DFT results

According to r2SCAN+rVV10, Pt substituting for Ni in Ti4Ni2O [Fd-3m] (1 in 8) has a D(E) averaged from about 0.4 eV below to about 0.4 eV above E_F of 0.800 states/eV per atom, a near-E_F spin polarization of 15.61 %, a M_tot per cell of 6.929 Bohr magnetons and a maximum local spin moment of 0.378 Bohr magnetons.
According to r2SCAN+SOC, HfGaS [P4/nmm] has a D(E) averaged from about 0.4 eV below to about 0.4 eV above E_F of 0.339 states/eV per atom.
At the rVV10 level, Ga substituting for Zn in Cu2ZnSnO4 [Pmm2] (1 in 4) (remark: doubtful: the cells may be in different spin or electronic states, so their differences needn't come from the stated change) shows a substitution energy E_sub of -0.4 eV.
At the r2SCAN+D3(BJ) level, Zr replacing Hf in HfAt4 [P-1] (1 in every 6 substituted) shows a calculated widest gap in the density of states around E_F of 1.739 eV and a calculated E_gap (HOMO-LUMO) of 1.739 eV.
According to PBEsol, the LiCrGe2O6(001) surface [C2/c] (film thickness 10.2 Å) has a valence band maximum below the vacuum level of 5.6 eV.
According to SCAN0, Si replacing As in K2Ca2PAs [P4mm] (1 in every 4 substituted) has a M_tot per cell of 1 Bohr magnetons and a maximum local spin moment of 0.222 Bohr magnetons.
According to PBEsol, Mg2CdSe3 [Cc] has a cell volume per atom of 27 A^3/atom.
According to r2SCAN, the tetragonal CsAuBr3 perovskite(100) surface (film thickness 15.3 Å) has a valence band maximum below the vacuum level of 6.4 eV.
According to LDA, the neutral P vacancy in InGaAl2P4 [I-4] (32-atom supercell, referenced to the pure elements) (remark: doubtful: it includes the strain energy of another functional's geometry) has a ΔE_f of 3.5 eV.
According to r2SCAN+D3(BJ), Y2O2BrI [P4mm] has a lattice constant a of 3.878 Å and a c-axis lattice parameter of 8.761 Å.
According to PBEsol, the Hf2Ge(101) surface [I4/mcm] (film thickness 8.2 Å) has a vacuum work function of 3.6 eV.
At the r2SCAN+rVV10 level, Cu replacing Au in Sc5Co2Au [Fmmm] (1 in every 4 substituted) shows a substitution energy E_sub of 1.6 eV.